First-principles data

vdW-DF2 gives ZnBr3 (C2) (remark: doubtful: it relaxed to a cell whose proportions differ from the given one's by over 8%) a hole effective mass m$_{h}$* harmonically averaged over directions of 1.950 mₑ, a G$_{H}$ of 6.18 GPa, an E$_{VRH}$ of 15.80 GPa, a Hill-averaged Poisson ratio of 0.278 and an aggregate compressional wave velocity V$_{P}$ of 2.328 km/s. As measured, unstrained SiC (6H, P63mc) has a hole mass of 1 m_e. r²SCAN gives 6H-SiC (P63mc) (+1.5% shear strain between [1-100] and [11-20]) a hole effective mass m$_{h}$* harmonically averaged over directions of 0.683 mₑ, a median optical transition energy E$_{med}$ of 8.014 eV, an E(ε) − E(0) of 1.509 meV per atom and a shear component of the stress tensor of 3.115 GPa. r²SCAN gives Al$_{5}$PBi$_{2}$Sb$_{2}$ (I-4m2, No. 119) a hole effective mass m$_{h}$* harmonically averaged over directions of 0.154 mₑ. PBEsol predicts that Cd$_{4}$ZnS$_{3}$Te$_{2}$ (Cm, No. 8) (remark: doubtful) has a hole effective mass m$_{h}$* harmonically averaged over directions of 0.194 mₑ. r²SCAN+D3(BJ)-ATM gives C14H22CuN4 (P-1) (at 0.5 GPa) (remark: doubtful: the cell isn't fully relaxed) a hole effective mass m$_{h}$* harmonically averaged over directions of 6.800 mₑ and a maximum spin magnetic moment on a single atom of 0.614 Bohr magnetons. OFR2 predicts that GeTiO3 (P4mm) (at 4 GPa) has a hole effective mass m$_{h}$* harmonically averaged over directions of 0.568 mₑ. Experiment gives unstrained ZnO (P63mc) a hole mass of 0.59 m_e (overall value). r²SCAN gives ZnO ((10-10) in-plane biaxial strain of -2.4%) a hole effective mass m$_{h}$* harmonically averaged over directions of 0.574 mₑ, an E(ε) − E(0) of 7.954 meV per atom and an average in-plane stress (σ$_{xx}$ + σ$_{yy}$)/2 (tensile > 0) of -4.376 GPa. HSE06 gives Y$_{3}$GaO$_{6}$ (Cmc2$_{1}$, No. 36) ((001) in-plane biaxial strain of +1%) (remark: doubtful) a hole effective mass m$_{h}$* harmonically averaged over directions of 1.717 mₑ. HSE03 gives C$_{6}$H$_{7}$NO$_{3}$ (P2$_{1}$/m, No. 11) (pressurized to 1.5 GPa) (remark: doubtful) a hole effective mass m$_{h}$* harmonically averaged over directions of 2.090 mₑ. r²SCAN gives Mg$_{2}$ZnHgSSe$_{3}$ (Pm, No. 6) (pressurized to 4 GPa) a hole effective mass m$_{h}$* harmonically averaged over directions of 0.358 mₑ. r²SCAN predicts that SrZn7O8 (P3m1) (on the lattice of CaZn7O8) has a hole effective mass m$_{h}$* harmonically averaged over directions of 0.782 mₑ. r²SCAN gives corundum-type In$_{2}$S$_{3}$ (uniaxially strained by +1.5% along [0001]) a hole effective mass m$_{h}$* harmonically averaged over directions of 0.699 mₑ, an E(ε) − E(0) of 1.447 meV per atom and a σ (uniaxial, tension positive) of 1.402 GPa. r²SCAN predicts that InGa$_{6}$N$_{7}$ (R3m, No. 160) (uniaxially strained by -0.5% along [1-100]) has a hole effective mass m$_{h}$* harmonically averaged over directions of 0.625 mₑ, an E(ε) − E(0) of 0.277 meV per atom and a σ (uniaxial, tension positive) of -1.289 GPa. PBEsol gives Cs$_{2}$NiBrCl$_{5}$ (I4mm, No. 107) (ε$_{biax}$ = +2.4% in the (001) plane, all other strains zero) (remark: doubtful) a hole effective mass m$_{h}$* harmonically averaged over directions of 1.675 mₑ. vdW-DF-cx gives BaVI$_{4}$ (P2/m, No. 10) (remark: doubtful) a hole effective mass m$_{h}$* harmonically averaged over directions of 2.406 mₑ. AM05 predicts that BaPb$_{2}$Te$_{3}$ (P-3m1, No. 164) ((0001) in-plane biaxial strain of +0.5%) has a hole effective mass m$_{h}$* harmonically averaged over directions of 0.291 mₑ, an E(ε) − E(0) of 0.238 meV per atom and an average in-plane stress (σ$_{xx}$ + σ$_{yy}$)/2 (tensile > 0) of 0.241 GPa. mTASK predicts that C$_{11}$H$_{15}$CuCl$_{2}$N$_{2}$O$_{2}$ (P1, No. 1) (pressurized to 4 GPa) (remark: doubtful) has a hole effective mass m$_{h}$* harmonically averaged over directions of 3.494 mₑ. rVV10 predicts that C$_{4}$H$_{10}$N$_{4}$O$_{2}$ (P2$_{1}$/c, No. 14) (applied [010]–[001] shear of +3.6%) (remark: doubtful) has a hole effective mass m$_{h}$* harmonically averaged over directions of 4.682 mₑ. LDA predicts that ordered In$_{0.6}$Al$_{0.4}$P (R3m, No. 160) ((11-20) in-plane biaxial strain of -1%) has a hole effective mass m$_{h}$* harmonically averaged over directions of 0.234 mₑ. HSE06 gives BaPbHgO2Br2 (Cm) (remark: doubtful) a hole effective mass m$_{h}$* harmonically averaged over directions of 1.650 mₑ. r²SCAN predicts that Cs$_{2}$CdTe$_{2}$ (Ibam, No. 72) (remark: doubtful) has a hole effective mass m$_{h}$* harmonically averaged over directions of 1.346 mₑ. PBEsol predicts that ordered Mo$_{0.5}$W$_{0.5}$N$_{2}$ (P-6m2, No. 187) ((11-20) in-plane biaxial strain of +3%) has a hole effective mass m$_{h}$* harmonically averaged over directions of 0.428 mₑ, an E(ε) − E(0) of 43.19 meV per atom and an average in-plane stress (σ$_{xx}$ + σ$_{yy}$)/2 (tensile > 0) of 23.91 GPa. r²SCAN+rVV10 gives Li2ReI6 (P-31m) (remark: not the ground state) a hole effective mass m$_{h}$* harmonically averaged over directions of 1.191 mₑ, a G$_{H}$ of 7.67 GPa, an E$_{VRH}$ of 19.44 GPa, a single-crystal elastic constant C11 of 37.73 GPa, a single-crystal elastic constant C12 of 9.80 GPa and a single-crystal elastic constant C13 of 3.87 GPa. PBEsol predicts that Cu$_{2}$SiSe$_{3}$ (Cc, No. 9) ((010) in-plane biaxial strain of +0.75%) (remark: doubtful: the gap is so narrow that the bands may be inverted) has a hole effective mass m$_{h}$* harmonically averaged over directions of 0.290 mₑ.